{"compound": "rock-salt scandium monoselenide", "space_group": "#225", "system": "substitutional Re impurity at the Sc site, 25% Re-doped", "method": "DFT (PBEsol)", "density of electronic states g(E) within roughly 0.4 eV on either side of the Fermi level [states/eV per atom]": 0.559}
{"compound": "KScTeS", "space_group": "C2/m", "method": "DFT (PBEsol)", "remark": "doubtful: the cells may differ in a second way, such as a distortion that only some of them made, so their differences needn't come from the stated change", "K_0 [GPa]": 34}
{"compound": "tetragonal Hf3Si2", "space_group": "#127", "system": "(101)-oriented surface, film thickness 8.0 Å", "method": "GAM", "remark": "doubtful: it includes the strain energy of another functional's geometry", "specific surface energy [J m-2]": 3.0}
{"compound": "Zr2TaSe6", "system": "two-dimensional crystal", "method": "mTASK", "density of electronic states g(E) within roughly 0.4 eV on either side of the Fermi level [states/eV per atom]": 0.374}
{"compound": "rhombohedral FrCrSe2", "space_group": "#166", "system": "(11-20)-oriented surface, film thickness 7.7 Å", "method": "DFT (PBEsol)", "largest atomic spin magnetic moment [μB]": 3.072}
{"compound": "ScZrTi2P2", "space_group": "I4mm", "system": "(100) surface, 3.7 Å film", "method": "DFT (LDA)", "remark": "doubtful: it includes the strain energy of another functional's geometry", "specific surface energy [J m-2]": 2.3}
{"compound": "monoclinic Ga7AlP3As5", "space_group": "#8", "system": "substitutional Te impurity at the As site (site 4 of 5), 1/10 substitution", "method": "DFT (PBEsol)", "remark": "doubtful", "substitution energy E_sub [eV]": 1.1}
{"compound": "inverse Heusler Mn2CoGa", "space_group": "#216", "system": "(110)-oriented surface, film thickness 4.0 Å", "method": "DFT (PBEsol)", "work function φ [eV]": 4.3}
{"compound": "Sr2NiRu3Ge4", "space_group": "C222", "method": "DFT (r2SCAN)", "density of electronic states g(E) within roughly 0.4 eV on either side of the Fermi level [states/eV per atom]": 0.476}
{"compound": "monoclinic Sn3Ge3Se5Te", "space_group": "#8", "method": "DFT (PBEsol)", "length of lattice vector a [angstrom]": 18.09, "unit-cell edge length b [angstrom]": 4.097, "cell parameter along the c axis [angstrom]": 8.314, "β (conventional cell) [degrees]": 104.6}
{"compound": "tetragonal Mg3Ag12Al", "space_group": "#123", "method": "DFT (r2SCAN)", "length of lattice vector a [angstrom]": 4.140, "cell parameter along the c axis [angstrom]": 16.13}
{"compound": "Hf3TiN4", "space_group": "P4/mmm", "system": "neutral Hf vacancy (site 2 of 2), 32-atom cell", "method": "DFT (PBEsol)", "density of electronic states g(E) within roughly 0.4 eV on either side of the Fermi level [states/eV per atom]": 0.338}
{"compound": "trigonal Hf2Ni4ZnIn", "space_group": "#164", "system": "(10-10)-oriented surface, film thickness 10.8 Å", "method": "MACE-MPA-0 (machine-learned potential)", "specific surface energy [J m-2]": 2.1}
{"compound": "tetragonal NbWO4", "space_group": "#109", "system": "(110)-oriented surface, film thickness 4.9 Å", "method": "hybrid DFT (HSE06)", "remark": "doubtful: it includes the strain energy of another functional's geometry", "specific surface energy [J m-2]": 1.3}
{"compound": "tetragonal LaCo2As2", "space_group": "#139", "system": "(101)-oriented surface, film thickness 3.7 Å", "method": "WC", "density of electronic states g(E) within roughly 0.2 eV on either side of the Fermi level [states/eV per atom]": 0.937, "spin polarization near the Fermi level [%]": -67.82, "largest atomic spin magnetic moment [μB]": 0.403}
{"compound": "rhombohedral Y8PtGe3Te4", "space_group": "#166", "system": "substitutional La impurity at the Y site (next to 3 Ge and 3 Te), 1/16 substitution", "method": "PET-OMAD-S (machine-learned potential)", "substitution energy E_sub [eV]": 0.4}
{"compound": "rhombohedral Mg4Au2Sn", "space_group": "#166", "system": "neutral Sn vacancy, relative to the pure elements, supercell of 28 atoms", "method": "DFT (PBEsol)", "formation energy [eV]": 0.4}
{"compound": "D019 WIr3", "system": "(10-11)-oriented surface, film thickness 6.4 Å", "method": "PET-OMat-S (machine-learned potential)", "specific surface energy [J m-2]": 3.1}
{"compound": "rhombohedral CsRb4I5", "space_group": "#166", "system": "(11-20)-oriented surface, film thickness 7.8 Å", "method": "DFT (r2SCAN)", "EA [eV]": 1.4}
{"compound": "chromium gallium carbide MAX phase", "system": "substitutional Hg impurity at the Ga site, 1/8 substitution", "method": "mBEEF", "remark": "doubtful: it includes the strain energy of another functional's geometry", "substitution energy E_sub [eV]": -0.4}
{"compound": "rhombohedral Y4Ag2ZnAl", "space_group": "#166", "system": "(10-10)-oriented surface, film thickness 4.4 Å", "method": "BEEF-vdW", "remark": "doubtful: it includes the strain energy of another functional's geometry", "specific surface energy [J m-2]": 1.2}
{"compound": "Mo2W2Cr9", "space_group": "R3m", "method": "DFT (r2SCAN)", "cell volume per atom [Å^3/atom]": 13}
{"compound": "Cr2Rh3Zn", "space_group": "P4/mmm", "system": "(101) surface, 11.3 Å film", "method": "vdW-DF-C09", "remark": "doubtful", "theoretical band gap [eV]": 0.0}
{"compound": "orthorhombic SiTe (silicon monotelluride)", "space_group": "#36", "system": "two-dimensional crystal, 2L", "method": "HSE06+D3", "EA [eV]": 3.7}
{"compound": "ferroelectric lithium niobate", "system": "substitutional Se impurity at the Li site, 1/8 substitution", "method": "DFT (PBEsol)", "substitution energy E_sub [eV]": 6.7}
{"compound": "Pt3Si", "space_group": "I4/mcm", "method": "DFT (r2SCAN)", "length of lattice vector a [angstrom]": 5.489, "cell parameter along the c axis [angstrom]": 7.823, "density ρ [g/cm^3]": 17.29, "average nearest-neighbor distance [angstrom]": 2.492, "average bond length from Si to its 12 closest atoms [angstrom]": 2.769, "experimental value": "a = 5.46, c = 7.86 Å (U3Si type); Pt3Si (α, low-temperature, GePt3 type, C2/m): density = 17.56 g/cm³"}
{"compound": "rhombohedral Sc8Ge3BiTe4", "space_group": "#166", "system": "neutral Te vacancy (site 2 of 2), supercell of 32 atoms", "method": "DFT (r2SCAN)", "average outward displacement of the defect's nearest neighbors [angstrom]": 0.059, "maximum host-atom displacement [angstrom]": 0.069}
{"compound": "monoclinic Cs2Li2TiTe4", "space_group": "#3", "method": "DFT (PBEsol)", "effective mass of electrons [m₀]": 1.67}
{"compound": "monoclinic Cd7HgSe7Te", "space_group": "#8", "system": "neutral Se vacancy (site 6 of 7), relative to the pure elements, supercell of 32 atoms", "method": "DFT (PBEsol)", "formation energy [eV]": 1.9}
{"compound": "B2 CoFe", "system": "substitutional Ag impurity at the Fe site, 1/16 substitution", "method": "PBEsol+DMFT", "max. long-lived d moment (PM state) [μB]": 2.461, "largest instantaneous d-shell moment m_inst [μB]": 2.707}
{"compound": "tetragonal Rb2NbO3F", "space_group": "#107", "method": "hybrid DFT (HSE06)", "theoretical minimum direct energy gap [eV]": 3.917, "orientationally averaged effective hole mass (harmonic average) [m₀]": 1.597}
{"compound": "IrO2", "space_group": "Pa-3", "system": "Br substituting for O, 12.5% Br", "method": "DFT (LDA)", "density of electronic states g(E) within roughly 0.4 eV on either side of the Fermi level [states/eV per atom]": 0.634}